Compound & System & Method & Remark & Result \\
\hline
reaction TiI4* + H* → TiI3* + HI* on Al-terminated Al3Ti(110) & - & optB88-vdW//rev-vdW-DF2 & the same calculation in rev-vdW-DF2 missed its lab check; probably too high; only an estimate, as no saddle converged & activation energy E$_a$ (reference: reactants adsorbed separately) 1.73 eV \\
the gas-phase dissociative electron attachment e⁻ + WCl5(NEtMe) → WCl5 + NEtMe⁻ & - & r²SCAN-D4//ωB97X-D3(BJ) & not checked against measurements & reaction threshold energy from thermochemistry at 0 K 1.71 eV \\
H interstitial near the interface between HfO$_2$/SiO$_2$ and Si$_{0.75}$Ge$_{0.25}$(001) strained to Si & 1.6 Å into the amorphous SiO2 from interface 4, the lower (001) face of Si0.75Ge0.25 against SiO2, bonded to 1 O at charge +1, bonded to 1 Si at charge -1, Fermi level at the VBM of Si0.75Ge0.25, against H2 molecules & r2SCAN & one site in one model; not checked against measurements & formation energy of the defect with charge q = +1 1.19 eV \\
gaseous WCl3Br2⁺ & singlet, cation of: dibromotrichlorotungsten & ωB97X-D3(BJ) & - & zero-point energy E$_{ZP}$ 0.174 eV; lowest harmonic wavenumber ν̃_min 42 cm-1; highest vibrational frequency in the harmonic approximation 461 cm-1 \\
gas-phase reaction cyclo[C(CH2CH3)CH2CH2CH2CH] → cyclo[C(CH2CH3)CHCH2CHCH] + H2 & - & ωB97M-V//PBE0-D3(BJ) & this method missed its lab check on main-group barriers & ΔH‡ at 298 K for one step 249.4 kJ mol⁻¹ \\
XeF$_2$ adsorbate on a dried a-SiO$_2$ slab with strained, exposed Si and 1.4 free OH groups/nm² & coverage 0.69 per nm², reacted: split into XeF (on O) and F (on Si), 1 Xe-F bond opened & ωB97M-V//r²SCAN+rVV10 & the same calculation in r2SCAN+rVV10 missed its lab check; one small patch, and a learned potential made the glass; the surface is metastable, as it has a lower form; other products may be lower & reactive chemisorption energy, gas-phase reference (negative = exothermic) -3.28 eV \\
2H-WS2 (P63/mmc) with P on 1% of the S sites (3.7×10²⁰ cm⁻³) & bulk layered crystal, periodic array of neutral dopants, at the undoped r2SCAN+rVV10 lattice, no spin-orbit coupling & LAK on r²SCAN+rVV10 geometries & not checked against measurements & energy of the conduction valley at 0.25 of the way from K to H relative to the band edge (undoped host) 0.163 eV; change on doping in the energy of the conduction valley at 0.25 of the way from K to H relative to the band edge -0.002 eV \\
*C$_2$H$_2$ + *O → *CHC + *OH on Ru(10$\bar{1}$1) & - & optB88-vdW//rev-vdW-DF2 & the same calculation in rev-vdW-DF2 missed its lab check & activation energy E$_a$ (reference: reactants adsorbed separately) 1.32 eV \\
wurtzite ZnO with Se on 2.08% of the anion sites & stress-free, Zn48O47Se cell & r²SCAN+rVV10 & not checked against measurements & piezoelectrically stiffened longitudinal sound velocity along the c axis 6.43 km s⁻¹ \\
the gas-phase dissociation BH(AsH3)⁺ (rearranged) → B(AsH3) + H⁺ & - & ωB97M-V//ωB97X-D3(BJ) & not checked against measurements & dissociation energy D_0 10.89 eV \\
a-HfO$_2$ with a surface OH coverage of 6.7 per nm² & reaction O-H* + Hf(MeCp)2Me2 → O-Hf(MeCp)Me2* + MeCpH (Hf(MeCp)2Me2 = dimethylbis(methylcyclopentadienyl)hafnium) at a full inhibitor layer of aniline (bound by aniline + OH* → C6H6N* + H2O; 4.2 per nm²), 1.19 nm² periodic slab model & r²SCAN+rVV10 & not checked against measurements; crowded by its periodic images; from a constrained structure, not a true saddle; one patch of a glass that a learned potential made & transition-state energy relative to the adsorbed state 6.59 eV \\
amorphous In2O3 & hydroxyl's O at interstitial H (charge -1; with two electrons trapped on metals) & HSE06 on r²SCAN geometries & such values missed their lab check; a learned potential made the glass; most sites may ionize in a larger cell; some sites aren't minima in HSE06; most sites include a lasting rearrangement of the glass; most sites are probably less stable than at charge +1 & absolute value of C_Q(¹⁷O), averaged over 16 sites 4.98 MHz; 16-site minimum of the magnitude of C_Q = eQV_zz/h for O-17 3.32 MHz; maximum magnitude of the ¹⁷O quadrupolar coupling constant C_Q over 16 sites 6.31 MHz; spread (1 s.d.) in the absolute value of the nuclear quadrupole coupling constant C_Q of ¹⁷O among 16 sites 0.89 MHz \\
gas-phase oxidative addition of H2 to RhCl(PF3)2 to form RhH2Cl(PF3)2 & - & PBE0-D3(BJ)//ωB97X-D3(BJ) & the same calculation in ωB97M-V missed its lab check on activation energies & ΔH$_{TS}$ (298 K, singlet, step 2 of 2, vs. separated reactants) -41.3 kJ mol⁻¹ \\
amorphous indium-zinc oxide (2:1 In:Zn) & In atom (bonded to 5 O; 3.89 Å from the defect) at an O vacancy holding one H (charge +1; as H on metal; the missing O was bonded to 3 In and 1 Zn; nearest metals Zn at 1.8 Å, In at 2.1 Å, In at 2.3 Å, In at 2.6 Å and In at 3.4 Å) & r2SCAN & such values missed their lab check, which had only other elements; a learned potential made the glass & C_Q(¹¹⁵In) -180 MHz; η (EFG) 0.07 \\
amorphous In-Ga-Zn oxide (In:Ga:Zn = 3:1:2) & In atom (with a share of the trapped electrons; neighbours O at 2.05, 2.18, 2.23 and 2.25 Å; nearest metal In at 2.88 Å; 5.35 Å from the defect) at interstitial H (charge -1; as a hydroxyl; nearest metals Zn at 2.3 Å, Zn at 2.5 Å, In at 2.8 Å, In at 2.8 Å and Zn at 2.9 Å) & r2SCAN & such values missed their lab check, which had only other elements; a learned potential made the glass; it may ionize in a larger cell; metals trap two of the electrons, and in HSE06 such forms are almost never as stable as charge +1; the sign means little, as η is near 1 & C_Q(¹¹⁵In) -237 MHz; η (EFG) 0.93 \\
amorphous In-Zn oxide (In:Zn = 5:1) & O atom (bonded to 4 In at 2.19 to 2.25 Å), defect-free, quenched sample 2 & r2SCAN & such values missed their lab check; a learned potential made the glass; the sign means little, as η is near 1 & nuclear quadrupole coupling constant C_Q of ¹⁷O -1.40 MHz; η (EFG) 0.97 \\
anatase TiO$_2$(101) fluorinated to 10.3 F per nm² & reaction Ti* + 4 F* + 4 CH4(g) → Ti vacancy + Ti(CH3)4(g) + 4 HF(g) at a top Ti atom (originally bonded to 4 O and 2 F), in-plane supercell area: 1.16 nm2 & r²SCAN+rVV10 & this method missed its lab check on which materials etch & overall reaction energy per removed atom 13.01 eV \\
dissociative attachment process e + P$_2$H$_4$ → PH$_2$ + PH$_2$⁻ in the gas phase & parent molecule: diphosphane & r²SCAN-D4//ωB97X-D3(BJ) & not checked against measurements & reaction threshold energy from thermochemistry at 0 K 1.14 eV \\
amorphous Ga$_2$O$_3$ (a-Ga$_2$O$_3$) & O atom (bonded to 3 Ga; 2.83 Å from the defect) at interstitial H (charge -1; as H on metal; nearest metals Ga at 1.5 Å, Ga at 2.7 Å, Ga at 2.9 Å, Ga at 3.1 Å and Ga at 3.4 Å) & LAK on r²SCAN geometries & such values missed their lab check; a learned potential made the glass; usually not the lowest form at this charge & nuclear quadrupole coupling constant C_Q of ¹⁷O 5.18 MHz \\
gas-phase reaction Co(Me-amd)2 → Co(CH3NC(CH3)N)(Me-amd) + CH3 & Me-amd: N,N'-dimethylacetamidinate & r²SCAN+rVV10//PBE0-D3(BJ) & not checked against measurements; a ground state's spin is unsure & reaction enthalpy at 298 K 242.7 kJ mol⁻¹ \\
perovskite-phase SrTiO$_3$ with Cd occupying 1 of the Sr sites in 4 formula units & stress-free, space group Cm, pseudocubic axes a ≤ b ≤ c & PBEsol on r²SCAN+rVV10 geometries & this method missed its lab check & electronic contribution to the permittivity along a 6.42; high-frequency dielectric constant along b 6.65; optical-frequency dielectric constant for E ∥ c 6.39 \\
a-Si$_3$N$_4$ with an areal density of 4.3 per nm² for NH$_2$ and 4.3 per nm² for NH & reaction [C2H2N3]* + Mo(CO)6 → [C2H2N3]Mo(CO)5* + CO at a full inhibitor layer of 1,2,4-triazole (bound by triazole + NH2* → C2H2N3* + NH3; 3.4 per nm²), cell footprint 1.16 nm², gas pressure set to 10 Pa & transition-state theory on optB88-vdW//r²SCAN+rVV10 & not checked against measurements; its edge-sharing tetrahedra may be unusually reactive; one patch of a glass that a learned potential made; the slab has a lower form; with estimated vibrations & common logarithm of the net per-site reaction rate in s⁻¹ at 150 °C, competition from other reactions ignored -5.9; common logarithm of the net per-site reaction rate in s⁻¹ at 250 °C, competition from other reactions ignored -4.7; common logarithm of the net per-site reaction rate in s⁻¹ at 350 °C, competition from other reactions ignored -3.9 \\
*Ir(CH$_2$CHCH$_2$)(CO)$_3$ + *O → *Ir(CO)$_3$ + *CH$_2$CH(CH$_2$)O on Ir(211) & - & RPBE//rev-vdW-DF2 & the barrier may be far too high, as the path may not begin at the reactant's lowest pose; only an estimate, as no saddle converged; further bonds break past the saddle & activation energy E$_a$ (reference: reactants adsorbed separately) 1.79 eV \\
gas-phase dissociative electron attachment e⁻ + BMe2F → BMeF⁻ + CH3 & - & B2GP-PLYP-D3(BJ)//ωB97X-D3(BJ) & not checked against measurements & reaction threshold energy from thermochemistry at 0 K 4.19 eV \\